{"formula": "AgBiOSe", "sg": "No. 129", "case": "ε_biax = +3% in the (110) plane", "xc": "DFT (PBEsol)", "remark": "without LO-TO splitting", "highest zone-center phonon [cm-1]": 411}
{"formula": "ZrAg5Ga", "sg": "P4/mmm", "xc": "SCAN+rVV10", "volume [Å³/atom]": 18.5}
{"formula": "Zr₂SnPtSe₈", "sg": "No. 156", "case": "+3% equibiaxial strain in (0001), other strain components zero", "xc": "r2SCAN+SOC", "calculated band gap [eV]": 0.27}
{"formula": "AgAuIn₄", "sg": "No. 123", "xc": "WC", "density of states within about 0.2 eV of the Fermi level [states/eV per atom]": 0.379}
{"formula": "MgZn2Se3", "sg": "P63mc", "xc": "DFT (r2SCAN)", "volume [Å³/atom]": 23.9}
{"formula": "Cs₂KRuH₆", "sg": "No. 225", "xc": "DFT (PBEsol)", "elastic constant C44 [GPa]": 15.00, "largest spin moment on one atom [μB]": 0.929, "Poisson's ratio (Hill average)": 0.259, "longitudinal speed of sound in a polycrystal [km/s]": 3.189, "transverse speed of sound in a polycrystal [km/s]": 1.818, "elastic Debye temperature [K]": 233.8}
{"formula": "magnesium silicide", "sg": "No. 225", "case": "ε_biax = +2% in the (111) plane", "experiment": "unstrained Mg2Si (CaF2 type, Fm-3m): density = 1.988 g/cm³; unstrained Mg2Si (antifluorite, Fm-3m): a = 6.338 Å (298 K)", "xc": "DFT (r2SCAN)", "lattice constant a [Å]": 6.397, "density [g/cm³]": 1.947, "mean distance to the nearest neighbour [Å]": 2.726, "shortest distance from Si to its first shell of neighbours [Å]": 2.726, "longest distance from Si to its first shell of neighbours [Å]": 2.784, "strain normal to the (111) plane [%]": -0.761}
{"formula": "LiTiPdTl", "sg": "No. 216", "case": "with the lattice vectors of LiTiPdAl", "xc": "hybrid DFT (HSE06)", "calculated band gap [eV]": 0.99}
{"formula": "In2GaAl2P5", "sg": "I-4m2", "case": "+0.75% shear strain between [110] and [001]", "xc": "DFT (r2SCAN)", "energy relative to the unstrained cell [meV/atom]": 0.224, "shear stress [GPa]": 0.427}
{"formula": "NbAsP", "sg": "No. 12", "xc": "SevenNet-0 (machine-learned potential)", "bulk modulus [GPa]": 120}
{"formula": "HfTiZn₂", "sg": "No. 99", "xc": "DFT (r2SCAN)", "volume [Å³/atom]": 16.7}
{"formula": "Ta₂IrCo₃", "sg": "No. 166", "xc": "DFT (r2SCAN)", "remark": "doubtful: the cells may be in different spin or electronic states, so their differences needn't come from the stated change", "formation energy [eV/atom]": -0.27}
{"formula": "AgLi₂LaP₂", "sg": "No. 164", "xc": "hybrid DFT (HSE06)", "density [g/cm³]": 4.933, "mean distance to the nearest neighbour [Å]": 2.656, "lattice constant a [Å]": 4.270, "lattice constant c [Å]": 6.879, "mean distance from the Ag site to its 12 nearest neighbours [Å]": 2.815}
{"formula": "KNaS", "sg": "Pnma", "xc": "DFT (r2SCAN)", "volume [Å³/atom]": 34.3}
{"formula": "laitakarite (Bi₄Se₃)", "case": "ε_biax = +3% in the (0001) plane", "xc": "GFN1-xTB (tight binding)", "lowest optical phonon at the zone centre (negative if imaginary) [cm⁻¹]": 21.79}
{"formula": "In₂Te", "sg": "No. 63", "case": "+2% equibiaxial strain in (100), other strain components zero", "xc": "DFT (PBEsol)", "remark": "without LO-TO splitting", "highest zone-center phonon [cm-1]": 106}
{"formula": "HfAlC₂", "sg": "No. 123", "xc": "DFT (r2SCAN)", "density of states within about 0.2 eV of the Fermi level [states/eV per atom]": 0.581, "mean Fermi velocity [10⁵ m/s]": 4.599}
{"formula": "Pt₂AuZn₃", "sg": "No. 123", "xc": "PET-OMAD-S (machine-learned potential)", "volume [Å³/atom]": 14.4}
{"formula": "CaCuC₂", "sg": "No. 38", "xc": "DFT (PBEsol)", "formation energy [eV/atom]": 0.06}
{"formula": "InGa₂AlP₄", "sg": "No. 156", "case": "with the lattice vectors of InGa₂AlAs₄", "xc": "PET-MAD-S 1.6 (machine-learned potential)", "remark": "without LO-TO splitting", "highest zone-center phonon [cm-1]": 396}
{"formula": "Ag₃TaS₃Se", "sg": "No. 160", "xc": "DFT (r2SCAN)", "hole mass (harmonic mean over directions) [m_e]": 0.757}
{"formula": "BaZnAl₃", "sg": "No. 119", "xc": "r2SCAN+D4+SOC", "density of states within about 0.2 eV of the Fermi level [states/eV per atom]": 0.331}
{"formula": "La₂SbTe", "sg": "No. 166", "xc": "DFT (r2SCAN)", "resistivity at 300 K [μΩ cm]": 22.1}
{"formula": "KNa2Au3SbP", "sg": "R3m", "case": "+0.8% biaxial strain in the (0001) plane", "xc": "DFT (PBEsol)", "energy relative to the unstrained cell [meV/atom]": 0.531, "mean in-plane stress, positive in tension [GPa]": 0.441}